DFT results

Formula & System & Theory & Remark & Result \\
\hline
the reaction RhCl(PF3)2* → RhCl(PF3)* + PF3* on Rh(111) precovered with 6.4 Cl per nm² & 1.57 nm² cell & harmonic transition-state theory on rev-vdW-DF2 & this method missed its lab check on clean surfaces' barriers; the saddle has no imaginary mode on a rigid slab; the saddle is mainly another motion than the bond's breaking; may be too fast, as any rise to the separated fragments isn't counted & log10 of the rate constant of the forward reaction in s⁻¹ at 200 °C -0.2; log10 of the rate constant of the forward reaction in s⁻¹ at 300 °C 2.1; log10 of the rate constant of the forward reaction in s⁻¹ at 400 °C 3.8 \\
elementary step CH$_{2}$CHCH* → CHCHCH* + H* on the Ni-terminated (100) surface of δ-Ni$_{2}$Si (axes b < a < c) & - & harmonic transition-state theory on r2SCAN+rVV10//rev-vdW-DF2 & the same calculation in rev-vdW-DF2 missed its lab check on barriers & log10 of the rate constant of the forward reaction in s⁻¹ at 200 °C 8.3; log10 of the rate constant of the forward reaction in s⁻¹ at 300 °C 9.1; log10 of the rate constant of the forward reaction in s⁻¹ at 400 °C 9.7; log10 of the site-normalized backward rate constant in s⁻¹ at unit coverages, 300 °C 7.9 \\
cyclo[CCHCH(O)CHCHCH](ads) + O(ads) → cyclo[CCCH(O)CHCHCH](ads) + OH(ads) on Mo(110) & - & harmonic transition-state theory on rev-vdW-DF2 & this method missed its lab check on barriers & log10 of the forward rate coefficient in s⁻¹ per surface site at 200 °C, for unit coverages of the reactants -6.2; log10 of the forward rate coefficient in s⁻¹ per surface site at 300 °C, for unit coverages of the reactants -2.8; log10 of the forward rate coefficient in s⁻¹ per surface site at 400 °C, for unit coverages of the reactants -0.5; log10 of the site-normalized backward rate constant in s⁻¹ at unit coverages, 300 °C 6.1 \\
CH3CH2C(O)CHCCHC + O → CH3CH2C(O)CHCCC + OH reaction with all species adsorbed on Ir(211) & - & harmonic transition-state theory on optB88-vdW//rev-vdW-DF2 & the same calculation in rev-vdW-DF2 missed its lab check on barriers & log10 of the forward rate coefficient in s⁻¹ per surface site at 200 °C, for unit coverages of the reactants -7.4; log10 of the forward rate coefficient in s⁻¹ per surface site at 300 °C, for unit coverages of the reactants -3.7; log10 of the forward rate coefficient in s⁻¹ per surface site at 400 °C, for unit coverages of the reactants -1.0; log10 of the site-normalized backward rate constant in s⁻¹ at unit coverages, 300 °C -0.7 \\
surface reaction H$_{2}$(ad) → 2 H(ad) on Ru(0001) with coadsorbed CO (9.8 nm⁻²) & slab cell with a surface area of 1.02 nm² & harmonic transition-state theory on RPBE//rev-vdW-DF2 & - & log10 of the rate constant of the forward reaction in s⁻¹ at 200 °C 13.0; log10 of the rate constant of the forward reaction in s⁻¹ at 300 °C 13.1; log10 of the rate constant of the forward reaction in s⁻¹ at 400 °C 13.1; log10 of the site-normalized backward rate constant in s⁻¹ at unit coverages, 300 °C 8.0; decadic logarithm of the reactive sticking coefficient at 300 °C in the absence of blocking by the layer -2.5 \\
reaction Al(N(CH3)2)3I* → Al(N(CH3)2)2I* + N(CH3)2* on Al-terminated γ-TiAl(110) & - & harmonic transition-state theory on rev-vdW-DF2 & this method missed its lab check on barriers & log10 of the rate constant of the forward reaction in s⁻¹ at 200 °C 7.6; log10 of the rate constant of the forward reaction in s⁻¹ at 300 °C 8.5; log10 of the rate constant of the forward reaction in s⁻¹ at 400 °C 9.2; log10 of the site-normalized backward rate constant in s⁻¹ at unit coverages, 300 °C 1.9 \\
SiH$_{3}$N(CH$_{3}$)$_{2}$* dissociation into SiH$_{2}$N(CH$_{3}$)$_{2}$* and H* on the Si-terminated (112) surface of tetragonal MoSi$_{2}$ with 12.1 preadsorbed O atoms per nm² & slab cell with a surface area of 1.24 nm² & harmonic transition-state theory on r2SCAN+rVV10//rev-vdW-DF2 & the same calculation in rev-vdW-DF2 missed its lab check on clean surfaces' barriers; the surface itself rearranges; the layer has a lower arrangement that the search missed; may include a further rebuilding of the surface; may be too fast, as any rise to the separated fragments isn't counted & log10 of the rate constant of the forward reaction in s⁻¹ at 200 °C -2.1; log10 of the rate constant of the forward reaction in s⁻¹ at 300 °C 0.6; log10 of the rate constant of the forward reaction in s⁻¹ at 400 °C 2.5 \\
reaction W(C6H6)2* → W(cyclo[CCHCHCHCHCH])(C6H6)* + H* on Si-terminated tetragonal WSi2(112) & - & harmonic transition-state theory on r2SCAN+rVV10//rev-vdW-DF2 & the same calculation in rev-vdW-DF2 missed its lab check on barriers; the barrier may be too low, as DFT didn't follow the whole path; the barrier may be far too high, as the path may not begin at the reactant's lowest pose; no saddle, as the path falls straight to the products & log10 of the rate constant of the forward reaction in s⁻¹ at 200 °C 10.4; log10 of the rate constant of the forward reaction in s⁻¹ at 300 °C 10.8; log10 of the rate constant of the forward reaction in s⁻¹ at 400 °C 11.1; log10 of the site-normalized backward rate constant in s⁻¹ at unit coverages, 300 °C -12.1; log10 of the reactive sticking probability at 300 °C 0.0 \\
splitting of chemisorbed CHNH into adsorbed CNH and a hydrogen adatom on Al-terminated Al$_{3}$Ti(110) & - & harmonic transition-state theory on optB88-vdW//rev-vdW-DF2 & the same calculation in rev-vdW-DF2 missed its lab check on barriers & log10 of the rate constant of the forward reaction in s⁻¹ at 200 °C 3.9; log10 of the rate constant of the forward reaction in s⁻¹ at 300 °C 5.7; log10 of the rate constant of the forward reaction in s⁻¹ at 400 °C 6.9; log10 of the site-normalized backward rate constant in s⁻¹ at unit coverages, 300 °C 9.5 \\
the reaction NH* + O* → OH* + N* on Si-terminated Mo5Si3(110) & - & harmonic transition-state theory on r2SCAN+rVV10//rev-vdW-DF2 & the same calculation in rev-vdW-DF2 missed its lab check on barriers & log10 of the forward rate coefficient in s⁻¹ per surface site at 200 °C, for unit coverages of the reactants -7.2; log10 of the forward rate coefficient in s⁻¹ per surface site at 300 °C, for unit coverages of the reactants -3.6; log10 of the forward rate coefficient in s⁻¹ per surface site at 400 °C, for unit coverages of the reactants -1.0; log10 of the site-normalized backward rate constant in s⁻¹ at unit coverages, 300 °C 4.7 \\
Co(CO)$_{3}$(NO)(ads) → Co(CO)$_{2}$(NO)(ads) + CO(ads) on CoSi$_{2}$(111) (Si termination, Si precoverage 16.1 nm⁻²) & slab cell with a surface area of 1.12 nm² & harmonic transition-state theory on rev-vdW-DF2 & this method missed its lab check on clean surfaces' barriers & log10 of the rate constant of the forward reaction in s⁻¹ at 200 °C 1.7; log10 of the rate constant of the forward reaction in s⁻¹ at 300 °C 3.8; log10 of the rate constant of the forward reaction in s⁻¹ at 400 °C 5.2; log10 of the site-normalized backward rate constant in s⁻¹ at unit coverages, 300 °C 8.4; log10 of the reactive sticking probability at 300 °C -8.1 \\
surface reaction CCN_ads → CN_ads + C$_{ads}$ at the Al/Rh-terminated (110) surface of RhAl & - & harmonic transition-state theory on RPBE//rev-vdW-DF2 & the surface itself rearranges; a lower path, on which other bonds change too, may exist & log10 of the rate constant of the forward reaction in s⁻¹ at 200 °C -6.6; log10 of the rate constant of the forward reaction in s⁻¹ at 300 °C -3.2; log10 of the rate constant of the forward reaction in s⁻¹ at 400 °C -0.8; log10 of the site-normalized backward rate constant in s⁻¹ at unit coverages, 300 °C 3.2 \\
loss of I from Al(CH$_{3}$CH(CH$_{2}$)CH$_{3}$)2I* to form Al(CH$_{3}$CH(CH$_{2}$)CH$_{3}$)2* + I* on the Al$_{3}$Sc(111) facet with a mixed aluminum–scandium top layer & - & harmonic transition-state theory on r2SCAN+rVV10//rev-vdW-DF2 & the same calculation in rev-vdW-DF2 missed its lab check on barriers; an adsorbate has partly split & log10 of the rate constant of the forward reaction in s⁻¹ at 200 °C 11.6; log10 of the rate constant of the forward reaction in s⁻¹ at 300 °C 11.7; log10 of the rate constant of the forward reaction in s⁻¹ at 400 °C 11.8 \\
the reaction SiF2CH3* → CH3* + SiF2* on W(110) & - & harmonic transition-state theory on RPBE//rev-vdW-DF2 & - & log10 of the rate constant of the forward reaction in s⁻¹ at 200 °C 4.2; log10 of the rate constant of the forward reaction in s⁻¹ at 300 °C 5.6; log10 of the rate constant of the forward reaction in s⁻¹ at 400 °C 6.6; log10 of the site-normalized backward rate constant in s⁻¹ at unit coverages, 300 °C 4.8 \\
CH$_{3}$CO* + O* → CH$_{2}$CO* + OH* step on the (0001) surface of Co & - & harmonic transition-state theory on optB88-vdW//rev-vdW-DF2 & the same calculation in rev-vdW-DF2 missed its lab check on barriers & log10 of the forward rate coefficient in s⁻¹ per surface site at 200 °C, for unit coverages of the reactants 1.0; log10 of the forward rate coefficient in s⁻¹ per surface site at 300 °C, for unit coverages of the reactants 3.1; log10 of the forward rate coefficient in s⁻¹ per surface site at 400 °C, for unit coverages of the reactants 4.5; log10 of the site-normalized backward rate constant in s⁻¹ at unit coverages, 300 °C 7.4 \\
MoO_ads → Mo_ads + O_ads on Mo$_{3}$Si(110), Si-terminated & - & harmonic transition-state theory on rev-vdW-DF2 & this method missed its lab check on barriers; the saddle has no imaginary mode on a rigid slab & log10 of the rate constant of the forward reaction in s⁻¹ at 200 °C 3.1; log10 of the rate constant of the forward reaction in s⁻¹ at 300 °C 4.8; log10 of the rate constant of the forward reaction in s⁻¹ at 400 °C 6.0; log10 of the site-normalized backward rate constant in s⁻¹ at unit coverages, 300 °C 10.1 \\
elementary step Al(CH$_{2}$CHCH$_{2}$)(CH$_{3}$)* → Al(CH$_{3}$)* + CH$_{2}$CHCH$_{2}$* on IrAl(110) with mixed Al/Ir termination & - & harmonic transition-state theory on RPBE//rev-vdW-DF2 & - & log10 of the rate constant of the forward reaction in s⁻¹ at 200 °C 9.7; log10 of the rate constant of the forward reaction in s⁻¹ at 300 °C 10.3; log10 of the rate constant of the forward reaction in s⁻¹ at 400 °C 10.6; log10 of the site-normalized backward rate constant in s⁻¹ at unit coverages, 300 °C 3.9 \\
step with initial state cyclo[CCHCHCHCHCH]* and final state CHCHCHCHCHC* on Ni (111) & - & harmonic transition-state theory on rev-vdW-DF2 & this method missed its lab check on barriers & log10 of the rate constant of the forward reaction in s⁻¹ at 200 °C 6.3; log10 of the rate constant of the forward reaction in s⁻¹ at 300 °C 7.5; log10 of the rate constant of the forward reaction in s⁻¹ at 400 °C 8.3; common logarithm of the rate constant of the back reaction in s⁻¹ at 300 °C 8.5 \\
reaction Zr(Cp)* → Zr(cyclo[CCHCHCHCH])* + H* on Si-terminated ZrSi2(021) (axes c < a < b) & - & harmonic transition-state theory on r2SCAN+rVV10//rev-vdW-DF2 & the same calculation in rev-vdW-DF2 missed its lab check on barriers & log10 of the rate constant of the forward reaction in s⁻¹ at 200 °C -6.6; log10 of the rate constant of the forward reaction in s⁻¹ at 300 °C -3.3; log10 of the rate constant of the forward reaction in s⁻¹ at 400 °C -1.0; log10 of the site-normalized backward rate constant in s⁻¹ at unit coverages, 300 °C -0.7 \\
the reaction TaI5* + Al* → TaI4* + AlI* on Al-terminated Al3Ta(110) & - & harmonic transition-state theory on r2SCAN+rVV10//rev-vdW-DF2 & the same calculation in rev-vdW-DF2 missed its lab check on barriers; close to its periodic image, so may depend on the cell's size & log10 of the forward rate coefficient in s⁻¹ per surface site at 200 °C, for unit coverages of the reactants 11.1; log10 of the forward rate coefficient in s⁻¹ per surface site at 300 °C, for unit coverages of the reactants 11.3; log10 of the forward rate coefficient in s⁻¹ per surface site at 400 °C, for unit coverages of the reactants 11.5 \\
AlI* + H* → Al* + HI* on Al/Co-terminated CoAl(110) & - & harmonic transition-state theory on optB88-vdW//rev-vdW-DF2 & the same calculation in rev-vdW-DF2 missed its lab check on barriers; no saddle, and the path may rise further & log10 of the forward rate coefficient in s⁻¹ per surface site at 200 °C, for unit coverages of the reactants -9.3; log10 of the forward rate coefficient in s⁻¹ per surface site at 300 °C, for unit coverages of the reactants -5.3; log10 of the forward rate coefficient in s⁻¹ per surface site at 400 °C, for unit coverages of the reactants -2.4 \\
SiHI* -> SiH* + I* on IrSi(011) with Si termination, in the b < a < c setting & - & harmonic transition-state theory on r2SCAN+rVV10//rev-vdW-DF2 & the same calculation in rev-vdW-DF2 missed its lab check on barriers & log10 of the rate constant of the forward reaction in s⁻¹ at 200 °C 8.3; log10 of the rate constant of the forward reaction in s⁻¹ at 300 °C 9.1; log10 of the rate constant of the forward reaction in s⁻¹ at 400 °C 9.7; log10 of the site-normalized backward rate constant in s⁻¹ at unit coverages, 300 °C 9.8 \\
reaction Ti(N(CH3)2)2Cl* → Ti(N(CH3)2)Cl* + N(CH3)2* on Si-terminated C54-TiSi2(111) & - & harmonic transition-state theory on RPBE//rev-vdW-DF2 & - & log10 of the rate constant of the forward reaction in s⁻¹ at 200 °C 13.0; log10 of the rate constant of the forward reaction in s⁻¹ at 300 °C 13.1; log10 of the rate constant of the forward reaction in s⁻¹ at 400 °C 13.1; log10 of the site-normalized backward rate constant in s⁻¹ at unit coverages, 300 °C 11.1 \\